Computed values

The Mg-Ti pair (Mg_Hf–Ti_Hf) in baddeleyite-type hafnia (spin magnetic moments of 0 and 1 μB in charge states 0 and -1, respectively, metastable in charge state -1) was studied in HSE06 (remark: one charge is never the lowest (negative U); such values missed their lab check), where its relaxation energy (charge 0, from the geometry of charge -1) equals 1.10 eV, its Huang Rhys factor (charge 0, from the geometry of charge -1) equals 19, its effective phonon energy (charge 0, along the 0/-1 configuration coordinate) equals 51 meV, its relaxation energy (charge -1, from the geometry of charge 0) equals 1.13 eV, its Huang Rhys factor (charge -1, from the geometry of charge 0) equals 20 and its effective phonon energy (charge -1, along the 0/-1 configuration coordinate) equals 49 meV.
Within RPBE//rev-vdW-DF2, the elementary step NiCl2(ads) → NiCl(ads) + Cl(ads) on N(CH3)2-precovered (3.8 nm⁻²) δ-Ni2Si(100) with Ni termination, indexed in the b < a < c setting (in-plane cell area 1.05 nm²) (remark: the surface itself rearranges; the layer rearranges into a higher form than its reference, and a lower one may exist) is found to have an activation barrier from the adsorbed reactant of 0.03 eV, an energy of the transition state relative to the gas-phase reactant of -1.07 eV and an energy of the transition state less that on the clean surface, both relative to the gas of 1.45 eV.
Al on Zr's site next to interstitial H in monoclinic ZrO2 [P21/c] (charge +1, spin 1/2, about C1 symmetry, nucleus: Zr with 7 O at 2.02 to 2.33 Å, 2.14 Å from the atom with the most spin) was studied in DD-PBE0 on HSE06 geometries (remark: a lower, rearranged state exists), where its quadrupole coupling eQVzz/h of ⁹¹Zr equals -27.6 MHz and its net spin on the atom (in its Voronoi cell) equals -0.016 electrons.
Within r2SCAN on r2SCAN+rVV10 geometries, an O atom (in CH3AlClO3; bonded to C and O; accepting an H bond from O) of the adsorbed product of the step O-AlMeCl* + O3 → O-AlCl(OOOMe)* (earlier: AlMe2Cl monomer binds at O-H and loses Me as CH4) on hydroxylated α-Al2O3(0001), with 15.3 bridging OH per nm² (coverage 0.73 per nm²) (remark: the product may have lower forms) is found to have a Bader charge of O (ground state) of -0.61 e.